crystal  space group  system  theory  result  lab value
α-AlLiO2  -  +2.4% [1-100] uniaxial strain  CHGNet 0.3.0+D3(BJ) (machine-learned potential)  lowest optical phonon at the zone centre (negative if imaginary) 230.6 cm⁻¹  -
ordered GeS0.5Se0.25Te0.25  Pm  -  LDA  lowest optical phonon at the zone centre (negative if imaginary) 39.08 cm⁻¹  -
TiMoN  Pmn21  -  PET-OMAD-S (machine-learned potential)  lowest optical phonon at the zone centre (negative if imaginary) 157.5 cm⁻¹  -
monoclinic NiP2  C2/c  +1.6% biaxial strain in the (100) plane  PBEsol  lowest optical phonon at the zone centre (negative if imaginary) 102.2 cm⁻¹  -
CdI2-type SnSe2  -  applied [1-100]–[0001] shear of +5.4%  LDA  lowest optical phonon at the zone centre (negative if imaginary) 126.2 cm⁻¹  -
cadmoselite (CdSe)  -  applied [11-20]–[1-100] shear of +1.5%  LDA  lowest optical phonon at the zone centre (negative if imaginary) 33.08 cm⁻¹  -
ordered GaTe0.5S0.5  R-3m  -  PET-OMat-S (machine-learned potential)  lowest optical phonon at the zone centre (negative if imaginary) 42.11 cm⁻¹  -
SnZnO3  R32  -  PBE  lowest optical phonon at the zone centre (negative if imaginary) 84.94 cm⁻¹  -
hexagonal MoP  -  ε_biax = +1.2% in the (0001) plane  optB88-vdW  lowest optical phonon at the zone centre (negative if imaginary) 370.9 cm⁻¹  -
rutile FeF2  -  +0.5% [001] uniaxial strain  SevenNet-0 (machine-learned potential)  lowest optical phonon at the zone centre (negative if imaginary) 80.51 cm⁻¹  -
ordered Hf0.5Zr0.5Se2  I-4m2  +3% axial strain along [001] at fixed cross-section  PET-OMat-S+D3(BJ) (machine-learned potential)  lowest optical phonon at the zone centre (negative if imaginary) 38.29 cm⁻¹  -
HfSrO3  R3m  -  PBEsol  lowest optical phonon at the zone centre (negative if imaginary) 10.40 cm⁻¹  -
rutile HfO2  P42/mnm  +3.6% biaxial strain in the (001) plane, other dimensions held  PBE  lowest optical phonon at the zone centre (negative if imaginary) 86.48 cm⁻¹; mean electronic relative permittivity 4.625  unstrained HfO2 (phase not stated): electronic permittivity 4 (from refractive index squared)
ordered Rb0.5Li0.5NbSe3  R32  -  PET-MAD-S 1.6 (machine-learned potential)  lowest optical phonon at the zone centre (negative if imaginary) -110.5 cm⁻¹  -
1T-HfS2  -  -  PBE+D3(BJ)  lowest optical phonon at the zone centre (negative if imaginary) 152.8 cm⁻¹  -
Al4Cu3Ag2Ni3  P3m1  -  MACE-MPA-0 (machine-learned potential)  lowest optical phonon at the zone centre (negative if imaginary) 58.35 cm⁻¹  -